Simulation summary

r2SCAN predicts that zirconium boride in P6/mmm (AlB2 structure, sheared on the (10-11) plane in the [-12-10] direction, all other stresses zero) has a length of the most stretched Zr–B bond at 29.3% shear strain of 3.090 Å and a length of the most stretched Zr–B bond at 29.8% shear strain of 3.345 Å.